[HSE06 on r2SCAN geometries] glassy InGaZnO4, O atom (bonded to 2 In, 1 Ga and 1 Zn; 3.40 Å from the defect) at an O vacancy (charge +2; the missing O was bonded to 2 Ga and 1 Zn; nearest metals Ga at 2.3 Å, Zn at 2.6 Å, Ga at 3.0 Å, Ga at 3.4 Å and Zn at 3.4 Å) (remark: such values missed their lab check; a learned potential made the glass): oxygen-17 quadrupolar coupling C_Q = -3.64 MHz
[HSE06 on r2SCAN geometries] a-In–Ga–Zn–O with cation ratio In:Ga:Zn = 1:2:1, O atom (bonded to 1 In and 2 Ga; 1.95 Å from the defect) at interstitial H (charge +1; as a hydroxyl; nearest metals Zn at 2.3 Å, Ga at 2.5 Å, In at 2.7 Å, Zn at 2.8 Å and Ga at 3.0 Å) (remark: such values missed their lab check; a learned potential made the glass; includes a lasting rearrangement of the glass): oxygen-17 quadrupolar coupling C_Q = 4.46 MHz
[r²SCAN] a-In–Ga–Zn–O with cation ratio In:Ga:Zn = 1:1:4, O atom (bonded to 1 In, 1 Ga and 1 Zn; 2.90 Å from the defect) at an O vacancy holding one H (charge +1; as H on metal; the missing O was bonded to 1 In and 2 Zn; nearest metals Zn at 1.8 Å, In at 2.0 Å, Zn at 3.0 Å, Zn at 3.1 Å and Ga at 3.1 Å) (remark: such values missed their lab check; a learned potential made the glass): oxygen-17 quadrupolar coupling C_Q = 4.93 MHz, electric field gradient asymmetry parameter = 0.29
[HSE06 on r2SCAN geometries] indium gallium oxide (amorphous, 1 In per 1 Ga), O atom (bonded to 2 In and 1 Ga; to 3 In and 1 Ga without the defect; 3.92 Å from the defect) at an O vacancy (charge +2; the missing O was bonded to 4 In; nearest metals In at 2.1 Å, In at 2.2 Å, In at 2.5 Å, In at 2.7 Å and Ga at 3.7 Å) (remark: such values missed their lab check; a learned potential made the glass): oxygen-17 quadrupolar coupling C_Q = 3.77 MHz
[LAK on r2SCAN geometries] amorphous In-Zn oxide (In:Zn = 1:1), O atom (bonded to 3 In and 1 Zn; 3.06 Å from the defect) at interstitial H (charge +1; as a hydroxyl; nearest metals Zn at 2.3 Å, Zn at 2.5 Å, In at 2.6 Å, Zn at 2.9 Å and In at 2.9 Å) (remark: such values missed their lab check; a learned potential made the glass): oxygen-17 quadrupolar coupling C_Q = 2.65 MHz
[LAK on r2SCAN geometries] a-In–Ga–Zn–O with cation ratio In:Ga:Zn = 5:1:6, O atom (bonded to 1 In and 2 Ga; 3.41 Å from the defect) at an O vacancy holding one H (charge -1; as H on metal; the missing O was bonded to 2 In and 2 Zn; nearest metals Zn at 2.0 Å, Zn at 2.1 Å, In at 2.1 Å, In at 2.3 Å and In at 3.7 Å) (remark: such values missed their lab check; a learned potential made the glass; metals trap two of the electrons, and in HSE06 such forms are almost never as stable as charge +1; includes a lasting rearrangement of the glass): oxygen-17 quadrupolar coupling C_Q = 5.48 MHz
[r²SCAN] a-In–Ga–Zn–O with cation ratio In:Ga:Zn = 10:1:1, O atom (bonded to 3 In and 1 Ga; 3.41 Å from the defect) at interstitial H (charge +1; as a hydroxyl; nearest metals In at 2.6 Å, In at 2.6 Å, Ga at 2.7 Å, In at 3.1 Å and Zn at 3.2 Å) (remark: such values missed their lab check; a learned potential made the glass): oxygen-17 quadrupolar coupling C_Q = 2.21 MHz, electric field gradient asymmetry parameter = 0.72
[r²SCAN] a-In–Ga–Zn–O with cation ratio In:Ga:Zn = 3:1:2, O atom (bonded to 3 In and 1 Zn at 2.00 to 2.20 Å), defect-free, quenched sample 2 (remark: such values missed their lab check; a learned potential made the glass): oxygen-17 quadrupolar coupling C_Q = 0.55 MHz, electric field gradient asymmetry parameter = 0.80